Simulation summary

Task: estimate the GGA-PBEsol result for a neutral Ba vacancy (VBa) (11-fold site) in Ba$_{2}$YB$_{2}$O$_{6}$Cl (P2$_{1}$/m, #11) (48-atom supercell).
Answer: cell spin magnetic moment 2 μB and largest single-site spin moment (m$_{max}$) 0.172 μB

Q: What does GGA-PBEsol give for a Ru dopant on a Fe site (RuFe) in MnFeCo$_{2}$ (P4/mmm, #123) (1 out of 8) (remark: doubtful: two programs disagree under PBEsol)?
A: The cell spin magnetic moment is 69.55 μB.

Task: estimate the GGA-PBEsol result for an As dopant on a Se site (AsSe) (site 2 of 2) in Ca$_{2}$MgSe$_{3}$ (Immm, #71) (1 out of 15) (remark: doubtful: the moment doesn't fit the electron count, so bands are partly filled on this k-mesh).
Answer: cell spin magnetic moment 0.852 μB and largest single-site spin moment (m$_{max}$) 0.311 μB

Q: What does GGA-PBEsol give for a Fe dopant on a Ti site (FeTi) in geikielite (MgTiO$_{3}$) (R$\bar{3}$, #148) (1 out of 8) (remark: doubtful: the run may have ended in a false, metastable or unconverged electronic or spin state)?
A: The cell spin magnetic moment is 4 μB and the largest single-site spin moment (m$_{max}$) is 3.044 μB.

Q: What does LAK give for P substituting for O in CaSc2O4 (I41/amd) (1 in 16)?
A: The cell spin magnetic moment is 1 μB and the largest single-site spin moment (m$_{max}$) is 0.328 μB.

Task: estimate the r²SCAN result for an Y dopant on a Mg site (YMg) in wolframite-type MgWO$_{4}$ (1 out of 4).
Answer: cell spin magnetic moment 1 μB

Task: estimate the HISS result for a Cr dopant on a vanadium site (Cr$_{\mathrm{V}}$) in MgV$_{2}$O$_{4}$ (I4$_{1}$/amd, #141) (1 out of 8).
Answer: cell spin magnetic moment 1 μB and largest single-site spin moment (m$_{max}$) 2.620 μB

Q: What does r²SCAN give for a Fe dopant on an Ir site (FeIr) in Mg$_{2}$IrInO$_{6}$ (R3, #146) (1 out of 4) (remark: not the ground state)?
A: The cell spin magnetic moment is 9 μB and the largest single-site spin moment (m$_{max}$) is 2.498 μB.

Q: What does GGA-PBEsol give for a Co dopant on a Zn site (CoZn) (site 1 of 2) in Zn$_{3}$Ta$_{2}$O$_{8}$ (C2/c, #15) (1 out of 6)?
A: The cell spin magnetic moment is 3 μB and the largest single-site spin moment (m$_{max}$) is 2.489 μB.

Task: estimate the GAM result for a neutral Cu vacancy (VCu) (site 3 of 3) in Cu$_{5}$As$_{2}$O$_{10}$ (P$\bar{1}$, #2) (34-atom supercell).
Answer: cell spin magnetic moment 6.972 μB and largest single-site spin moment (m$_{max}$) 0.541 μB

Q: What does LDA give for a neutral I vacancy (VI) in LaF$_{2}$I (R$\bar{3}$m, #166) (32-atom supercell)?
A: The cell spin magnetic moment is 1 μB and the largest single-site spin moment (m$_{max}$) is 0.341 μB.

Q: What does r²SCAN give for an In dopant on a Ti site (InTi) in ordered MgZr$_{0.5}$Ti$_{0.5}$O$_{3}$ (P4mm, #99) (1 out of 4) (remark: doubtful: the moment doesn't fit the electron count, so bands are partly filled on this k-mesh)?
A: The cell spin magnetic moment is 0.778 μB and the largest single-site spin moment (m$_{max}$) is 0.582 μB.

Task: estimate the Hartree-Fock result for a Mn dopant on a Fe site (MnFe) (site 2 of 2) in angelellite (Fe$_{4}$As$_{2}$O$_{11}$) (P$\bar{1}$, #2) (1 out of 8) (remark: not the ground state).
Answer: cell spin magnetic moment 39 μB and largest single-site spin moment (m$_{max}$) 4.544 μB

Q: What does WC give for a neutral H vacancy in K2NaCrH6 (Fm-3m) (30-atom cell)?
A: The cell spin magnetic moment is 10 μB and the largest single-site spin moment (m$_{max}$) is 3.474 μB.

Q: What does mTASK give for a Si dopant on an O site (SiO) (site 1 of 3) in Ta$_{2}$O$_{5}$ (Pmmn, #59) (10% Si doping) (remark: doubtful: the moment doesn't fit the electron count, so bands are partly filled on this k-mesh)?
A: The cell spin magnetic moment is 0.878 μB and the largest single-site spin moment (m$_{max}$) is 0.235 μB.

Task: estimate the rev-vdW-DF2 result for a neutral Cl vacancy (VCl) in ZrSHCl (R3m, #160) (28-atom supercell).
Answer: cell spin magnetic moment 1 μB and largest single-site spin moment (m$_{max}$) 0.133 μB

Task: estimate the LAK result for a neutral La vacancy (VLa) (site 2 of 2) in La$_{2}$YScO$_{6}$ (Pm, #6) (30-atom supercell).
Answer: cell spin magnetic moment 1 μB and largest single-site spin moment (m$_{max}$) 0.569 μB

Q: What does r²SCAN+rVV10 give for Mn substituting for Na in NaLaNiWO6 (P21/m) (1 in 4)?
A: The cell spin magnetic moment is 12 μB and the largest single-site spin moment (m$_{max}$) is 4.391 μB.

Task: estimate the SCAN+rVV10 result for a neutral O vacancy (next to 1 Hf and 2 Mn) in HfMnO4 (P2/c) (24-atom cell) (remark: not the ground state).
Answer: cell spin magnetic moment 14 μB and largest single-site spin moment (m$_{max}$) 3.547 μB

Task: estimate the r²SCAN result for Au substituting for Be (site 1 of 2) in Be2SnSiP4 (I-4) (1 in 10) (remark: doubtful: the moment doesn't fit the electron count, so bands are partly filled on this k-mesh).
Answer: cell spin magnetic moment 0.852 μB and largest single-site spin moment (m$_{max}$) 0.110 μB

Task: estimate the GGA-PBEsol result for a neutral Sc vacancy (VSc) (site 1 of 4) in Y$_{3}$Sc$_{4}$InN$_{8}$ (Cm, #8) (32-atom supercell) (remark: doubtful: the moment doesn't fit the electron count, so bands are partly filled on this k-mesh).
Answer: cell spin magnetic moment 0.735 μB and largest single-site spin moment (m$_{max}$) 0.150 μB

Task: estimate the r²SCAN result for a H dopant on an O site (H$_{\mathrm{O}}$) (2-fold site) in MgV$_{2}$O$_{6}$ (C2/m, #12) (1 out of 36).
Answer: cell spin magnetic moment 0.999 μB and largest single-site spin moment (m$_{max}$) 0.910 μB

Task: estimate the r²SCAN+D3(BJ) result for a neutral Na vacancy (VNa) in FrNa$_{2}$SbS$_{4}$ (I$\bar{4}$2m, #121) (32-atom supercell).
Answer: cell spin magnetic moment 1 μB and largest single-site spin moment (m$_{max}$) 0.089 μB

Task: estimate the GGA-PBEsol result for a Pt dopant on a Rh site (PtRh) in Rb$_{2}$K$_{2}$RhO$_{4}$ (C2/m, #12) (1 out of 4) (remark: doubtful).
Answer: cell spin magnetic moment 7 μB and largest single-site spin moment (m$_{max}$) 1.357 μB

Task: estimate the MS-B86bl result for a neutral Cl vacancy in Cs2TeCl4Br2 (I4/mmm) (36-atom cell).
Answer: cell spin magnetic moment 0.999 μB and largest single-site spin moment (m$_{max}$) 0.365 μB

Q: What does r²SCAN give for a Nb(V) center in a sheet of VPtSe₄ (1 in 6)?
A: The cell spin magnetic moment is 6 μB and the largest single-site spin moment (m$_{max}$) is 1.535 μB.

Task: estimate the r²SCAN result for a F dopant on an O site (FO) (site 1 of 4) in K$_{2}$PbO$_{2}$ (P$\bar{1}$, #2) (1 out of 16).
Answer: cell spin magnetic moment 1 μB

Q: What does GGA-PBEsol give for a Sb dopant on a Te site (SbTe) (site 3 of 6) in Mg$_{2}$BeCd$_{3}$Te$_{6}$ (P3m1, #156) (4.17% Sb doping) (remark: doubtful: the moment doesn't fit the electron count, so bands are partly filled on this k-mesh)?
A: The cell spin magnetic moment is 0.557 μB and the largest single-site spin moment (m$_{max}$) is 0.136 μB.

Q: What does GGA-PBEsol give for neutral H in an interstitial position (H$_{\mathrm{i}}$) in zinc-blende GaSb (F$\bar{4}$3m, #216) (32-atom supercell) (remark: doubtful)?
A: The cell spin magnetic moment is 0.168 μB and the largest single-site spin moment (m$_{max}$) is 0.020 μB.

Q: What does M06-SX give for a La dopant on a Eu site (LaEu) in EuHCl (P4/nmm, #129) (1 out of 8) (remark: doubtful)?
A: The cell spin magnetic moment is 49.5 μB and the largest single-site spin moment (m$_{max}$) is 6.810 μB.

Q: What does GGA-PBEsol give for an As dopant on an O site (AsO) (next to 1 O) in LuO$_{2}$ (C2/m, #12) (1 out of 16)?
A: The cell spin magnetic moment is 1 μB and the largest single-site spin moment (m$_{max}$) is 0.144 μB.

Task: estimate the HISS result for a Bi dopant on a Cr site (BiCr) in Fr$_{2}$CrSe$_{2}$ (Ibam, #72) (1 out of 6).
Answer: cell spin magnetic moment 21 μB and largest single-site spin moment (m$_{max}$) 3.934 μB